Relaxed structures from a DFT study of interstitial O near the interface of amorphous Al2O3 on amorphous InGa3Zn2O8

They can include metastable forms and reference structures, such as a clean host or a free molecule. Learned potentials proposed many of the starting structures, and made any amorphous part.

A periodic cell (Al52Ga30In10O159Zn20, charge +1, net moment 1 μB), relaxed in HSE06:
271
Lattice="11 0 0 0 11 0 0 0 25.3497" pbc="T T T"
O 7.866 9.35 0.212
Ga 8.338 3.932 0.274
O 0.295 9.905 0.284
In 2.547 3.874 0.379
Zn 7.51 0.284 0.63
O 5.59 7.168 0.627
Zn 3.624 0.666 0.692
Ga 5.541 5.226 0.934
Ga 9.586 9.086 0.93
Ga 3.445 7.314 0.994
O 3.686 5.444 1.112
O 8.952 5.497 1.103
O 5.829 3.182 1.178
O 1.522 7.715 1.196
In 10.989 6.191 1.254
O 9.003 2.854 1.609
O 3.002 2.3 1.667
Zn 10.951 2.889 1.671
O 3.293 10.106 1.748
O 0.367 1.005 1.75
Zn 1.448 9.686 1.905
O 8.989 10.539 2.127
O 6.283 0.346 2.154
O 9.871 7.789 2.324
O 0.737 4.493 2.352
Ga 6.048 2.084 2.602
O 3.95 7.799 2.747
O 5.989 5.514 2.764
Zn 8.299 6.39 2.754
Ga 10.288 0.388 3.127
O 7.244 7.996 3.051
Zn 8.709 3.609 3.324
Ga 5.623 7.282 3.335
Ga 2.827 2.016 3.448
In 7.289 10.004 3.433
Ga 3.859 9.886 3.461
O 0.368 9.841 3.592
O 4.657 2.528 3.845
O 7.268 2.406 3.947
Zn 4.769 4.564 3.88
O 0.943 6.738 3.903
Ga 10.7 8.085 3.958
O 2.861 0.357 4.133
Ga 1.268 4.827 4.082
O 9.982 1.834 4.281
O 8.677 5.218 4.288
Zn 2.801 7.143 4.278
O 5.433 9.764 4.38
O 1.766 2.962 4.563
O 3.11 5.222 4.655
O 8.596 10.656 4.947
O 2.973 8.917 5
Zn 1.603 10.325 5.117
Ga 8.284 1.49 5.231
O 5.169 7.221 5.151
Ga 5.466 2.437 5.56
O 5.882 4.246 5.599
O 10.001 8.009 5.621
O 0.514 4.69 5.815
Zn 10.666 2.916 5.872
Ga 4.631 8.851 5.957
O 6.635 1.168 6.178
In 7.77 4.979 6.182
Zn 4.771 5.846 6.382
O 8.732 2.849 6.497
In 2.418 3.835 6.514
Zn 10.729 6.329 6.56
O 4.028 2.425 6.732
In 9.054 9.533 6.687
O 0.578 10.277 6.696
O 4.519 10.438 6.985
O 7.036 9.143 7.215
O 0.922 2.464 7.441
O 9.152 5.737 7.436
Ga 6.285 10.801 7.425
O 1.282 7.05 7.499
O 6.274 5.992 7.636
Zn 1.466 0.602 7.746
O 3.604 5.069 7.712
O 4.188 8.036 7.747
Ga 0.826 8.747 7.79
O 8.774 0.22 8.083
Ga 4.401 1.894 8.444
In 7.972 2.183 8.464
O 10.069 8.838 8.456
Ga 3.822 9.767 8.645
O 6.071 1.139 8.747
Zn 2.863 6.693 8.667
In 6.122 7.801 8.756
O 3.094 0.718 8.874
Ga 5.397 4.809 8.909
O 2.014 9.472 8.943
O 7.078 3.97 9.044
Ga 0.325 2.71 9.216
Zn 8.781 5.042 9.159
O 9.595 3.17 9.499
O 4.439 3.281 9.641
O 5.428 9.682 9.62
O 0.2 0.843 9.683
O 1.575 3.928 9.816
Ga 9.534 10.914 9.778
O 4.797 6.279 9.923
Ga 9.431 7.882 9.876
O 7.707 7.329 9.985
O 9.986 6.201 10.342
Zn 1.868 0.027 10.352
Zn 6.211 0.209 10.637
O 8.168 0.962 10.588
O 2.115 6.891 10.635
Ga 3.039 3.317 10.824
O 9.728 9.434 10.966
In 0.704 5.404 11.11
O 2.936 9.828 11.367
O 2.388 1.737 11.531
Zn 7.85 6.152 11.595
In 9.09 2.537 11.67
Ga 4.357 6.286 11.716
O 10.924 3.537 11.939
Ga 2.198 8.281 11.879
O 3.506 4.615 12.054
O 5.281 1.042 12.164
O 8.161 4.357 12.171
O 6.054 6.555 12.4
Zn 3.613 0.199 12.542
O 10.283 1.109 12.843
Ga 9.818 9.036 12.793
Ga 1.06 1.548 12.852
O 3.524 7.471 12.944
O 8.52 7.695 12.948
O 0.612 8.318 12.949
O 6.429 9.67 12.95
O 0.618 5.637 13.219
Ga 6.759 7.815 13.502
O 1.945 0.087 13.577
Ga 6.204 1.709 13.597
Al 0.024 4.06 13.636
O 8.043 2.086 13.708
O 5.999 3.563 13.793
Zn 4.18 4.142 13.771
Al 7.788 4.054 13.875
O 6.667 10.492 13.928
O 1.257 2.883 14.071
Al 0.689 7.04 14.208
O 9.624 10.024 14.335
Ga 9.421 0.973 14.595
O 9.544 4.122 14.582
O 7.463 5.626 14.824
Al 3.704 7.5 14.788
O 4.217 5.735 15.01
O 5.804 7.669 15.092
O 3.345 9.283 15.103
O 2.067 6.781 15.214
O 10.326 7.32 15.242
Al 2.006 10.496 15.212
O 5.485 1.448 15.341
O 3.263 3.483 15.513
Al 5.846 5.836 15.701
Al 8.798 6.518 15.71
Al 9.94 9.029 15.803
O 10.538 1.951 15.895
Al 1.434 2.538 15.85
Al 2.526 5.148 15.874
O 8.182 0.414 16.049
O 2.283 1 16.071
O 0.827 4.309 16.121
O 8.316 8.245 16.109
O 0.613 9.709 16.064
Al 6.422 0.331 16.318
Al 4.74 2.827 16.267
Al 9.947 3.693 16.366
O 5.817 4.206 16.579
O 5.715 9.796 16.607
O 8.235 3.029 16.83
Al 6.664 8.265 16.778
Al 4.05 9.314 16.75
O 9.09 5.289 16.949
O 4.078 7.607 16.997
O 6.751 6.425 17.195
Al 7.408 4.507 17.34
Al 8.295 1.448 17.504
O 2.678 5.32 17.613
O 2.888 10.203 17.599
O 4.287 2.018 17.726
O 1.603 2.572 17.828
Al 1.127 9.635 17.814
Al 2.716 1.036 17.949
O 6.633 1.015 17.968
O 10.383 3.511 18.24
Al 2.919 6.977 18.167
Al 1.248 4.377 18.271
O 1.479 7.973 18.253
O 10.31 9.154 18.272
O 6.926 8.519 18.525
O 0.982 0.241 18.633
O 9.499 0.921 18.619
Al 0.057 1.876 18.624
O 0.216 5.78 18.622
Al 9.571 5.098 18.97
Al 7.335 6.811 18.976
Al 10.825 7.475 19.021
O 7.604 4.787 19.077
O 9.073 6.88 19.15
Al 5.247 1.568 19.18
Al 9.578 10.315 19.415
O 4.691 9.241 19.636
O 3.482 0.889 19.679
O 3.525 6.758 19.793
Al 6.424 9.716 19.775
O 1.948 4.252 20.055
O 6.035 6.401 20.124
O 6.087 2.852 20.181
O 0.574 1.907 20.325
O 8.097 10.116 20.257
O 5.894 0.394 20.413
Al 1.071 0.162 20.523
Al 6.232 4.643 20.533
Al 4.899 7.73 20.638
O 2.127 9.705 20.601
Al 3.788 10.401 20.636
O 9.887 4.726 20.69
O 0.248 7.484 20.749
Al 3.011 5.453 20.825
O 10.52 10.38 20.864
Al 1.431 3.051 21.257
O 4.454 4.562 21.367
O 6.39 8.698 21.362
Al 6.726 1.673 21.512
Al 0.145 5.804 21.566
Al 1.787 8.136 21.571
O 1.901 6.237 21.947
O 3.665 8.21 21.901
Al 7.766 9.626 21.94
O 8.387 2.364 21.953
O 7.286 4.868 22.028
Al 8.958 4.213 22.105
O 1.139 0.391 22.315
O 2.792 2.449 22.263
O 0.524 3.988 22.405
O 4.027 10.936 22.418
Al 4.261 3.354 22.638
O 7.093 0.114 22.729
Al 10.738 10.213 22.653
O 5.732 2.406 22.828
O 9.208 9.07 22.786
O 9.882 5.955 22.852
Al 2.613 0.825 23.046
O 0.904 8.827 23.072
O 5.11 6.416 23.297
Al 6.664 5.769 23.42
Al 4.279 7.899 23.494
Al 5.462 10.811 23.482
Al 8.8 1.754 23.575
Al 9.357 7.456 23.566
O 10.09 0.565 23.921
O 9.348 3.594 23.938
O 7.66 7.13 23.979
Al 0.117 3.995 24.074
O 5.499 9.127 24.051
O 4.15 3.479 24.4
O 2.202 0.562 24.703
Al 5.782 2.561 24.743
O 2.97 8.017 24.652
O 6.721 4.607 24.811
Al 1.138 8.393 24.807
O 5.192 0.832 24.892
O 7.592 1.924 24.863
O 0.982 5.174 25.019
O 10.353 7.705 25.008
Al 6.66 8.19 25.028
O 0.626 2.626 25.082
Al 0.5 0.767 25.246

A periodic cell (Al52Ga30In10O159Zn20, charge +1, net moment 1 μB), relaxed in HSE06:
271
Lattice="11 0 0 0 11 0 0 0 25.3497" pbc="T T T"
O 7.868 9.352 0.21
Ga 8.334 3.931 0.277
O 0.295 9.906 0.281
In 2.543 3.876 0.386
Zn 7.526 0.289 0.634
O 5.584 7.167 0.618
Zn 3.624 0.666 0.693
Ga 5.538 5.225 0.936
Ga 9.588 9.084 0.929
Ga 3.445 7.317 0.994
O 3.684 5.446 1.113
O 8.957 5.494 1.1
O 5.834 3.182 1.182
O 1.523 7.717 1.196
In 10.994 6.189 1.256
O 8.999 2.849 1.611
O 3.009 2.3 1.666
Zn 10.947 2.887 1.676
O 3.299 10.095 1.736
O 0.368 1.004 1.753
Zn 1.451 9.693 1.902
O 6.288 0.346 2.149
O 8.994 10.541 2.12
O 0.749 4.487 2.347
O 9.874 7.787 2.32
Ga 6.052 2.082 2.605
O 3.956 7.797 2.745
O 5.994 5.514 2.761
Zn 8.303 6.384 2.753
O 7.25 7.995 3.035
Ga 10.288 0.385 3.132
Zn 8.714 3.593 3.334
Ga 5.63 7.282 3.333
Ga 2.839 2.014 3.447
Ga 3.866 9.875 3.449
In 7.295 10.002 3.426
O 0.374 9.841 3.588
O 4.664 2.525 3.851
Zn 4.782 4.562 3.887
O 0.951 6.733 3.891
Ga 10.711 8.084 3.948
O 7.268 2.394 3.958
O 2.871 0.35 4.117
Ga 1.278 4.822 4.079
O 9.984 1.839 4.279
O 8.681 5.21 4.282
Zn 2.807 7.139 4.281
O 5.441 9.758 4.368
O 1.778 2.959 4.561
O 3.119 5.219 4.655
O 8.611 10.655 4.932
O 2.984 8.914 4.994
O 5.183 7.217 5.147
Zn 1.618 10.325 5.11
Ga 8.291 1.483 5.245
Ga 5.483 2.43 5.565
O 5.889 4.244 5.599
O 10.008 8.005 5.605
O 0.525 4.688 5.81
Zn 10.674 2.917 5.872
Ga 4.645 8.852 5.95
O 6.648 1.162 6.199
In 7.776 4.975 6.178
Zn 4.778 5.852 6.386
O 8.742 2.85 6.5
In 2.436 3.827 6.51
Zn 10.741 6.331 6.547
O 4.051 2.421 6.744
In 9.055 9.522 6.673
O 0.6 10.277 6.689
O 4.527 10.438 6.975
O 7.038 9.136 7.203
O 0.943 2.459 7.423
O 9.154 5.761 7.418
O 1.299 7.048 7.479
Ga 6.29 10.791 7.452
O 6.282 5.988 7.638
Zn 1.485 0.597 7.747
O 3.616 5.062 7.714
O 4.191 8.027 7.729
Ga 0.844 8.745 7.777
O 8.799 0.207 8.056
O 10.083 8.821 8.426
Ga 4.426 1.887 8.458
In 7.989 2.173 8.478
Ga 3.826 9.761 8.629
Zn 2.867 6.688 8.662
In 6.125 7.801 8.75
O 6.09 1.126 8.778
O 3.109 0.717 8.876
Ga 5.407 4.805 8.909
O 2.022 9.471 8.942
O 7.09 3.968 9.043
Zn 8.797 5.038 9.13
Ga 0.346 2.713 9.193
O 9.628 3.2 9.471
O 5.429 9.679 9.59
O 0.232 0.848 9.664
O 4.456 3.276 9.655
Ga 9.573 10.913 9.747
O 1.59 3.928 9.807
Ga 9.445 7.877 9.849
O 4.799 6.28 9.92
O 7.715 7.342 9.98
O 9.984 6.194 10.332
Zn 1.899 0.034 10.36
O 8.237 1.02 10.518
O 2.096 6.893 10.62
Zn 6.269 0.162 10.686
Ga 3.04 3.308 10.82
O 9.78 9.427 10.928
In 0.705 5.4 11.102
O 2.935 9.816 11.383
O 2.401 1.732 11.544
In 9.112 2.551 11.646
Zn 7.869 6.138 11.555
Ga 4.373 6.275 11.712
O 10.941 3.538 11.935
Ga 2.177 8.27 11.874
O 3.494 4.614 12.048
O 8.169 4.348 12.163
O 7.201 9.94 12.16
O 5.296 0.993 12.259
O 6.068 6.459 12.413
Zn 3.63 0.137 12.594
Ga 9.753 9.03 12.754
O 10.277 1.135 12.855
Ga 1.065 1.548 12.854
O 3.519 7.452 12.931
O 0.589 8.322 12.944
O 6.281 9.455 12.943
O 8.561 7.604 12.97
O 0.611 5.636 13.219
Ga 6.802 7.686 13.54
O 1.931 0.081 13.585
Ga 6.158 1.835 13.598
Al 0.02 4.059 13.633
O 8.002 2.08 13.701
O 5.982 3.65 13.81
Zn 4.129 4.173 13.777
Al 7.795 4.086 13.867
O 1.247 2.882 14.08
Al 0.668 7.047 14.197
O 9.582 10.02 14.308
Ga 9.398 0.975 14.577
O 9.535 4.117 14.579
O 7.458 5.651 14.826
Al 3.689 7.494 14.764
O 4.192 5.734 15.032
O 5.781 7.642 15.103
O 3.321 9.271 15.096
O 2.05 6.787 15.207
Al 1.983 10.492 15.218
O 5.473 1.457 15.323
O 10.324 7.317 15.261
O 3.244 3.487 15.521
Al 5.826 5.83 15.718
Al 8.796 6.524 15.727
Al 9.923 9.03 15.765
O 10.512 1.944 15.899
Al 1.421 2.537 15.856
Al 2.499 5.159 15.882
O 8.132 0.412 16.016
O 2.268 0.998 16.073
O 0.81 4.308 16.127
O 8.298 8.251 16.098
O 0.581 9.718 16.067
Al 4.717 2.835 16.273
Al 6.384 0.37 16.354
Al 9.935 3.691 16.369
O 5.705 9.808 16.536
O 5.806 4.202 16.591
Al 4.039 9.312 16.733
O 8.222 3.025 16.827
Al 6.641 8.265 16.767
O 9.079 5.283 16.951
O 4.09 7.615 17.022
O 6.749 6.421 17.201
Al 7.4 4.501 17.352
Al 8.302 1.438 17.484
O 2.664 5.327 17.619
O 2.876 10.197 17.587
O 4.289 1.991 17.717
O 1.597 2.574 17.83
Al 1.109 9.631 17.818
Al 2.703 1.027 17.951
O 6.639 1.022 17.985
O 10.371 3.507 18.244
Al 2.918 6.983 18.176
Al 1.238 4.379 18.28
O 1.473 7.97 18.251
O 10.312 9.152 18.3
O 6.905 8.533 18.51
O 0.981 0.242 18.634
O 9.496 0.91 18.605
Al 0.05 1.875 18.625
O 0.203 5.778 18.625
Al 9.559 5.098 18.978
Al 7.324 6.823 18.972
Al 10.818 7.475 19.027
O 7.599 4.782 19.085
O 9.06 6.882 19.148
Al 5.236 1.568 19.195
Al 9.571 10.314 19.425
O 4.683 9.245 19.642
O 3.476 0.885 19.681
O 3.518 6.76 19.802
Al 6.415 9.718 19.781
O 1.942 4.253 20.059
O 6.028 6.405 20.12
O 6.074 2.855 20.184
O 0.567 1.909 20.325
O 8.089 10.111 20.26
O 5.892 0.396 20.417
Al 1.064 0.164 20.528
Al 6.226 4.646 20.537
Al 4.893 7.731 20.645
O 2.113 9.704 20.6
Al 3.775 10.395 20.645
O 9.882 4.727 20.695
Al 3.004 5.453 20.832
O 0.241 7.481 20.754
O 10.509 10.394 20.875
Al 1.426 3.051 21.262
O 4.448 4.564 21.369
O 6.386 8.696 21.363
Al 6.723 1.676 21.516
Al 0.141 5.803 21.572
Al 1.779 8.137 21.576
O 3.657 8.222 21.903
Al 7.761 9.625 21.945
O 8.383 2.367 21.954
O 7.281 4.871 22.03
O 1.896 6.24 21.954
Al 8.952 4.216 22.11
O 1.138 0.396 22.317
O 2.79 2.453 22.264
O 0.521 3.99 22.409
O 4.022 10.939 22.42
Al 4.258 3.358 22.642
O 7.088 0.115 22.729
Al 10.733 10.218 22.661
O 5.729 2.409 22.83
O 9.204 9.071 22.788
O 9.876 5.954 22.855
Al 2.611 0.83 23.05
O 0.9 8.831 23.073
O 5.107 6.423 23.279
Al 6.659 5.773 23.422
Al 4.277 7.904 23.495
Al 5.459 10.815 23.484
Al 8.798 1.757 23.576
Al 9.353 7.457 23.569
O 10.087 0.568 23.924
O 9.345 3.594 23.938
O 7.656 7.133 23.98
Al 0.114 3.996 24.078
O 5.498 9.131 24.051
O 4.148 3.483 24.404
O 2.968 8.017 24.65
O 2.199 0.566 24.706
Al 5.779 2.563 24.747
O 6.717 4.609 24.812
Al 1.137 8.394 24.807
O 5.186 0.837 24.89
O 7.59 1.926 24.862
O 0.982 5.176 25.018
O 10.354 7.705 25.007
Al 6.659 8.195 25.03
O 0.622 2.627 25.086
Al 0.498 0.769 25.25

A periodic cell (Al52Ga30In10O159Zn20), relaxed in HSE06:
271
Lattice="11 0 0 0 11 0 0 0 25.3497" pbc="T T T"
Ga 8.373 3.934 0.218
O 7.873 9.362 0.22
O 0.286 9.902 0.273
In 2.533 3.894 0.396
Zn 7.552 0.307 0.689
Zn 3.602 0.684 0.668
O 5.614 7.189 0.695
Ga 5.545 5.237 0.936
Ga 9.589 9.081 0.925
Ga 3.443 7.329 0.974
O 3.689 5.462 1.113
O 8.95 5.489 1.137
O 5.794 3.183 1.189
In 10.979 6.188 1.236
O 1.517 7.714 1.175
O 8.982 2.855 1.596
O 0.347 0.995 1.735
O 2.976 2.306 1.667
Zn 10.931 2.881 1.657
O 3.282 10.129 1.74
Zn 1.441 9.694 1.888
O 8.987 10.54 2.136
O 6.287 0.345 2.172
O 0.739 4.483 2.341
O 9.88 7.795 2.327
Ga 6.049 2.087 2.6
O 3.937 7.821 2.736
O 5.993 5.511 2.769
Zn 8.307 6.406 2.764
Ga 10.294 0.382 3.132
O 7.25 7.999 3.083
Zn 8.681 3.656 3.283
Ga 5.617 7.287 3.299
Ga 2.826 2.012 3.448
Ga 3.846 9.884 3.45
In 7.289 10.005 3.457
O 0.376 9.838 3.593
O 4.657 2.524 3.843
O 7.28 2.42 3.934
Zn 4.775 4.559 3.877
O 0.953 6.732 3.896
Ga 10.713 8.08 3.963
O 2.855 0.354 4.137
Ga 1.269 4.821 4.074
O 10.004 1.827 4.287
O 8.688 5.229 4.298
Zn 2.813 7.136 4.27
O 5.42 9.763 4.373
O 1.765 2.956 4.564
O 3.111 5.211 4.636
O 8.621 10.658 4.944
O 2.959 8.915 5.002
O 5.144 7.219 5.124
Zn 1.599 10.329 5.131
Ga 8.305 1.5 5.215
Ga 5.486 2.436 5.548
O 5.906 4.243 5.593
O 10.034 8.006 5.637
O 0.529 4.691 5.816
Zn 10.688 2.909 5.875
Ga 4.619 8.849 5.944
O 6.649 1.148 6.129
In 7.798 4.974 6.198
Zn 4.8 5.839 6.362
O 8.746 2.851 6.493
In 2.431 3.821 6.507
Zn 10.755 6.323 6.587
O 4.051 2.421 6.718
In 9.112 9.557 6.696
O 0.572 10.261 6.711
O 4.548 10.434 6.974
O 7.092 9.152 7.224
O 0.947 2.453 7.445
Ga 6.316 10.801 7.396
O 9.18 5.723 7.455
O 6.297 6 7.618
O 1.296 7.044 7.556
O 3.627 5.062 7.681
O 4.21 8.043 7.74
Zn 1.447 0.571 7.816
Ga 0.841 8.744 7.829
O 8.827 0.244 8.074
Ga 4.433 1.903 8.43
In 8.027 2.203 8.477
O 10.087 8.868 8.505
Ga 3.851 9.775 8.639
O 6.115 1.158 8.705
Zn 2.914 6.676 8.659
In 6.156 7.807 8.745
O 3.147 0.714 8.869
Ga 5.43 4.813 8.901
O 2.038 9.504 8.946
O 7.112 3.987 9.044
Ga 0.365 2.723 9.226
Zn 8.809 5.09 9.211
O 9.637 3.195 9.513
O 4.463 3.291 9.625
O 5.471 9.693 9.603
O 0.254 0.838 9.669
O 1.599 3.964 9.804
Ga 9.587 10.913 9.77
O 4.793 6.281 9.885
Ga 9.45 7.897 9.929
O 7.74 7.272 9.968
O 10.077 6.24 10.34
Zn 1.993 0.088 10.417
Zn 6.243 0.26 10.58
O 8.219 0.987 10.569
O 2.228 6.858 10.723
Ga 3.058 3.314 10.809
O 9.729 9.456 11.002
In 0.741 5.398 11.158
O 2.987 9.767 11.361
O 2.352 1.767 11.473
In 9.148 2.547 11.677
Zn 7.738 6.194 11.66
Ga 4.232 6.324 11.667
Ga 2.163 8.289 11.944
O 10.94 3.568 11.967
O 5.27 1.102 12.051
O 3.491 4.61 12.05
O 8.202 4.405 12.157
O 5.944 6.632 12.36
Zn 3.922 10.81 12.681
Ga 9.755 9.071 12.845
O 10.366 1.099 12.866
Ga 1.173 1.492 12.873
O 8.342 7.855 12.92
O 3.481 7.479 13.011
O 0.565 8.299 12.977
O 5.777 9.716 13.194
O 0.647 5.622 13.28
Ga 6.553 8.006 13.401
Ga 6.219 1.77 13.451
O 2.098 0.044 13.553
O 8.073 2.098 13.658
O 6.023 3.605 13.725
Al 0.061 4.032 13.68
Zn 4.186 4.146 13.761
O 6.765 10.578 13.814
Al 7.826 4.058 13.851
O 1.297 2.846 14.08
Al 0.698 7.034 14.262
O 9.691 10.025 14.413
Ga 9.481 0.968 14.593
O 9.56 4.042 14.607
O 7.501 5.595 14.804
Al 3.723 7.486 14.842
O 4.217 5.709 15.034
O 5.796 7.61 15.08
O 3.373 9.281 15.124
O 5.506 1.442 15.229
Al 2.043 10.485 15.197
O 2.079 6.783 15.274
O 10.321 7.29 15.286
Al 6.5 0.027 15.55
O 3.297 3.454 15.521
Al 5.887 5.794 15.65
Al 8.772 6.502 15.74
O 10.571 1.921 15.912
Al 1.475 2.531 15.86
Al 2.558 5.129 15.889
Al 9.973 9.007 15.899
O 8.151 0.4 15.994
O 2.313 0.98 16.073
O 0.865 4.289 16.125
O 8.315 8.237 16.105
O 0.681 9.679 16.052
Al 4.787 2.766 16.228
Al 9.905 3.604 16.401
O 5.846 4.167 16.538
O 5.757 9.787 16.477
Al 6.648 8.229 16.727
Al 4.096 9.345 16.753
O 9.059 5.207 16.939
O 8.174 2.905 16.97
O 4.113 7.636 17.01
O 6.768 6.405 17.17
Al 7.396 4.445 17.372
Al 8.1 1.267 17.542
O 2.703 5.321 17.63
O 2.942 10.21 17.635
O 4.369 1.986 17.711
O 1.63 2.554 17.828
Al 1.181 9.635 17.793
Al 2.756 1.04 17.945
O 10.397 3.488 18.236
Al 2.95 6.986 18.163
O 1.495 7.971 18.234
O 10.298 9.136 18.159
O 6.62 0.626 18.287
Al 1.255 4.365 18.252
O 6.923 8.563 18.456
O 0.987 0.224 18.614
O 9.472 0.857 18.552
Al 0.033 1.838 18.584
O 0.207 5.762 18.583
Al 7.346 6.865 18.935
Al 9.563 5.086 18.969
Al 10.845 7.458 18.97
O 7.605 4.81 19.09
O 9.086 6.891 19.099
Al 5.224 1.566 19.229
Al 6.476 10.079 19.401
Al 9.572 10.27 19.372
O 4.815 9.373 19.642
O 3.499 0.919 19.69
O 3.563 6.826 19.788
O 1.958 4.281 20.047
O 6.067 2.929 20.127
O 6.06 6.463 20.092
O 8.068 10.085 20.22
O 0.575 1.907 20.292
Al 1.08 0.162 20.502
Al 6.242 4.72 20.519
O 5.857 0.486 20.608
Al 5.004 7.85 20.634
O 2.176 9.736 20.59
O 9.879 4.722 20.689
O 0.284 7.5 20.687
Al 3.846 10.444 20.684
Al 3.031 5.503 20.801
O 10.532 10.347 20.808
Al 1.414 3.072 21.233
O 4.46 4.608 21.374
Al 6.681 1.842 21.475
Al 0.15 5.832 21.541
Al 1.819 8.152 21.538
O 6.346 8.624 21.588
O 1.911 6.266 21.927
O 3.69 8.245 21.88
Al 7.715 9.588 21.887
O 8.352 2.364 21.974
O 7.277 4.893 22.029
Al 8.963 4.235 22.149
O 2.781 2.465 22.246
O 1.119 0.391 22.294
O 0.526 4.011 22.396
O 4.019 10.95 22.47
Al 4.23 3.4 22.648
Al 10.726 10.182 22.611
O 9.193 9.064 22.724
O 7.212 0.111 22.847
O 5.719 2.465 22.835
O 9.884 6.04 22.778
Al 2.587 0.842 23.042
O 0.906 8.823 23.043
Al 6.655 5.782 23.436
O 5.09 6.416 23.402
Al 8.539 1.374 23.459
Al 9.337 7.482 23.548
Al 4.299 7.934 23.476
Al 5.48 10.82 23.505
O 10.037 0.487 23.877
O 9.332 3.776 23.939
O 7.663 7.121 24.026
Al 0.096 3.982 24.064
O 5.473 9.161 24.133
O 4.118 3.492 24.408
O 2.971 8.033 24.632
O 2.166 0.573 24.694
Al 5.773 2.597 24.757
O 6.7 4.595 24.82
Al 1.135 8.393 24.782
O 5.179 0.871 24.887
O 7.591 1.916 24.86
O 0.978 5.159 25.013
O 10.346 7.711 24.992
Al 6.659 8.2 25.05
O 0.57 2.606 25.066
Al 0.455 0.761 25.219
